DFT results

Q: What does PBE0-D3(BJ)//ωB97X-D3(BJ) give for gaseous IrCl3(NH2)⁻ (triplet, anion of: amidotrichloroiridium) (remark: a ground state's spin is unsure)?
A: The electronic energy of the singlet relative to the triplet is 0.12 eV.

Q: What does r2SCAN-D4//ωB97X-D3(BJ) give for gaseous Rh(chd)⁻ (triplet, anion of: (1,3-cyclohexadiene)rhodium) (remark: the singlet is spin-contaminated, so the true gap is probably about twice this)?
A: The electronic energy of the singlet relative to the triplet is 0.23 eV.

Q: What does B2GP-PLYP-D3(BJ)//ωB97X-D3(BJ) give for gaseous RuMe⁻ (triplet, anion of: methylruthenium) (remark: the singlet is spin-contaminated, so the true gap is probably about twice this)?
A: The electronic energy of the singlet relative to the triplet is 0.39 eV.

Q: What does ωB97M-V//ωB97X-D3(BJ) give for gaseous Co(CO)⁻ (triplet, anion of: carbonylcobalt) (remark: the singlet is spin-contaminated, so the true gap is probably about twice this; spin-contaminated)?
A: The electronic energy of the singlet relative to the triplet is 0.29 eV.

Q: What does PBE0-D3(BJ)//ωB97X-D3(BJ) give for gaseous ZrCpBr2⁻ (triplet, anion of: dibromo(cyclopentadienyl)zirconium) (remark: the singlet is spin-contaminated, so the true gap may differ much; a ground state's spin is unsure)?
A: The electronic energy of the singlet relative to the triplet is 0.19 eV.

Task: estimate the ωB97M-V//ωB97X-D3(BJ) result for gaseous Sb(SiH3) (name: (silyl)antimony) (remark: the singlet is spin-contaminated, so the true gap is probably about twice this).
Answer: electronic energy of the singlet relative to the triplet 0.26 eV

Task: estimate the PBE0-D3(BJ)//ωB97X-D3(BJ) result for gaseous MoBr(CO)2⁻ (triplet, anion of: bromodicarbonylmolybdenum) (remark: the singlet is spin-contaminated, so the true gap may differ much).
Answer: electronic energy of the singlet relative to the triplet 0.19 eV

Task: estimate the PBE0-D3(BJ)//ωB97X-D3(BJ) result for gaseous TaClBr3⁻ (triplet, anion of: tribromochlorotantalum) (remark: the singlet is spin-contaminated, so the true gap is probably about twice this).
Answer: electronic energy of the singlet relative to the triplet 0.28 eV

Task: estimate the ωB97M-V//ωB97X-D3(BJ) result for gaseous RhMe (name: methylrhodium) (remark: the singlet is spin-contaminated, so the true gap may differ much; a ground state's spin is unsure).
Answer: electronic energy of the singlet relative to the triplet 0.12 eV

Q: What does PBE0-D3(BJ)//ωB97X-D3(BJ) give for gaseous Sb(SH) (name: (sulfanyl)antimony) (remark: the singlet is spin-contaminated, so the true gap is probably about twice this)?
A: The electronic energy of the singlet relative to the triplet is 0.22 eV.

Task: estimate the B2GP-PLYP-D3(BJ)//ωB97X-D3(BJ) result for gaseous Ni(dmamp)⁺ (triplet, cation of: (1-dimethylamino-2-methyl-2-propoxo)nickel) (remark: the singlet is spin-contaminated, so the true gap may differ much).
Answer: electronic energy of the singlet relative to the triplet 0.34 eV

Task: estimate the B2GP-PLYP-D3(BJ)//ωB97X-D3(BJ) result for gaseous NiI⁺ (triplet, cation of: nickel monoiodide) (remark: the singlet is spin-contaminated, so the true gap is probably about twice this; a ground state's spin is unsure; an electronic state is unsure).
Answer: electronic energy of the singlet relative to the triplet -0.43 eV

Q: What does r2SCAN-D4//ωB97X-D3(BJ) give for gaseous TiCl(OEt) (name: chloro(ethoxo)titanium) (remark: the singlet is spin-contaminated, so the true gap is probably about twice this)?
A: The electronic energy of the singlet relative to the triplet is 0.44 eV.

Q: What does r2SCAN-D4//ωB97X-D3(BJ) give for gaseous Mo(OH)3⁻ (triplet, anion of: trihydroxomolybdenum) (remark: the singlet is spin-contaminated, so the true gap is probably about twice this)?
A: The electronic energy of the singlet relative to the triplet is 0.47 eV.

Q: What does r2SCAN-D4//ωB97X-D3(BJ) give for gaseous TaI3 (name: tantalum triiodide) (remark: the singlet is spin-contaminated, so the true gap may differ much; a ground state's spin is unsure)?
A: The electronic energy of the singlet relative to the triplet is 0.12 eV.

Q: What does r2SCAN-D4//ωB97X-D3(BJ) give for gaseous Mo(EtCp)H2⁺ (triplet, rearranged, cation of: (ethylcyclopentadienyl)dihydridomolybdenum)?
A: The electronic energy of the singlet relative to the triplet is 0.25 eV and the electronic energy of the quintet relative to the triplet is 0.28 eV.

Task: estimate the PBE0-D3(BJ)//ωB97X-D3(BJ) result for gaseous ZrCpCl2⁻ (triplet, anion of: dichloro(cyclopentadienyl)zirconium) (remark: a ground state's spin is unsure).
Answer: electronic energy of the singlet relative to the triplet 0.20 eV

Q: What does PBE0-D3(BJ)//ωB97X-D3(BJ) give for gaseous RhF(NH2)⁺ (triplet, cation of: amidofluororhodium) (remark: the singlet is spin-contaminated, so the true gap may differ much; a ground state's spin is unsure)?
A: The electronic energy of the singlet relative to the triplet is 0.08 eV.

Task: estimate the B2GP-PLYP-D3(BJ)//ωB97X-D3(BJ) result for gaseous NiBr⁻ (triplet, anion of: nickel monobromide) (remark: the singlet is spin-contaminated, so the true gap is probably about twice this; a ground state's spin is unsure; an electronic state is unsure).
Answer: electronic energy of the singlet relative to the triplet -0.55 eV

Task: estimate the PBE0-D3(BJ)//ωB97X-D3(BJ) result for gaseous Ir(OAc) (name: (acetato)iridium) (remark: the singlet is spin-contaminated, so the true gap may differ much; a ground state's spin is unsure).
Answer: electronic energy of the singlet relative to the triplet 0.04 eV

Task: estimate the B2GP-PLYP-D3(BJ)//ωB97X-D3(BJ) result for gaseous MoSF2 (name: difluorosulfidomolybdenum) (remark: the singlet is spin-contaminated, so the true gap may differ much; spin-contaminated).
Answer: electronic energy of the singlet relative to the triplet 0.05 eV

Task: estimate the ωB97M-V//ωB97X-D3(BJ) result for gaseous OsS2 (name: osmium disulfide) (remark: the singlet is spin-contaminated, so the true gap is probably about twice this).
Answer: electronic energy of the singlet relative to the triplet 0.24 eV

Task: estimate the PBE0-D3(BJ)//ωB97X-D3(BJ) result for gaseous CuBr2⁺ (triplet, cation of: copper dibromide) (remark: the singlet is spin-contaminated, so the true gap is probably about twice this; a ground state's spin is unsure).
Answer: electronic energy of the singlet relative to the triplet 0.07 eV

Q: What does B2GP-PLYP-D3(BJ)//ωB97X-D3(BJ) give for gaseous MoO(NMe2)⁻ (triplet, anion of: (dimethylamido)oxomolybdenum) (remark: the singlet is spin-contaminated, so the true gap is probably about twice this; spin-contaminated)?
A: The electronic energy of the singlet relative to the triplet is 0.23 eV.

Q: What does r2SCAN-D4//ωB97X-D3(BJ) give for gaseous MoBr(CO)3⁺ (triplet, cation of: bromotricarbonylmolybdenum) (remark: the singlet is spin-contaminated, so the true gap is probably about twice this)?
A: The electronic energy of the singlet relative to the triplet is 0.20 eV.

Q: What does PBE0-D3(BJ)//ωB97X-D3(BJ) give for gaseous InS⁺ (triplet, cation of: indium monosulfide) (remark: the singlet is spin-contaminated, so the true gap is probably about twice this)?
A: The electronic energy of the singlet relative to the triplet is 0.37 eV.

Q: What does ωB97M-V//ωB97X-D3(BJ) give for gaseous GeCl⁻ (triplet, anion of: chlorogermylidyne radical) (remark: the singlet is spin-contaminated, so the true gap is probably about twice this)?
A: The electronic energy of the singlet relative to the triplet is 0.22 eV.

Q: What does B2GP-PLYP-D3(BJ)//ωB97X-D3(BJ) give for gaseous RhF4⁻ (triplet, anion of: rhodium tetrafluoride) (remark: the singlet is spin-contaminated, so the true gap is probably about twice this)?
A: The electronic energy of the singlet relative to the triplet is 0.53 eV.

Task: estimate the r2SCAN-D4//ωB97X-D3(BJ) result for gaseous Mo(CO)(CNMe) (name: carbonyl(methyl isocyanide)molybdenum) (remark: the singlet is spin-contaminated, so the true gap is probably about twice this; a ground state's spin is unsure).
Answer: electronic energy of the singlet relative to the triplet 0.18 eV

Task: estimate the PBE0-D3(BJ)//ωB97X-D3(BJ) result for gaseous ZrCp⁺ (triplet, cation of: (cyclopentadienyl)zirconium) (remark: the singlet is spin-contaminated, so the true gap is probably about twice this).
Answer: electronic energy of the singlet relative to the triplet 0.16 eV

Task: estimate the PBE0-D3(BJ)//ωB97X-D3(BJ) result for gaseous W(NH2)3⁻ (triplet, anion of: triamidotungsten) (remark: the singlet is spin-contaminated, so the true gap is probably about twice this).
Answer: electronic energy of the singlet relative to the triplet 0.47 eV

Task: estimate the B2GP-PLYP-D3(BJ)//ωB97X-D3(BJ) result for gaseous WHF2⁺ (triplet, cation of: difluorohydridotungsten) (remark: the singlet is spin-contaminated, so the true gap is probably about twice this).
Answer: electronic energy of the singlet relative to the triplet 0.36 eV